When MgRh₆As₄ in P6̄m2, No. 187 is calculated with r2SCAN meta-GGA, the superconducting energy gap is 0.11 meV, the London magnetic penetration depth is 88 nm, the coherence length ξ is 440 nm, the phonon-enhanced Sommerfeld coefficient is 15 mJ/(K² mol of formula units), the spin-summed density of states at the Fermi energy is 0.40 per eV per atom and the ħΩ_p is 2.7 eV.

We ran r2SCAN meta-GGA on RuN2 in Pnnm and found that its superconducting energy gap is 0.84 meV, its relative width of the superconducting gap distribution is 71 %, its London magnetic penetration depth is 62 nm, its coherence length ξ is 64 nm, its phonon-enhanced Sommerfeld coefficient is 3.8 mJ/(K² mol of formula units) and its spin-summed density of states at the Fermi energy is 0.33 per eV per atom.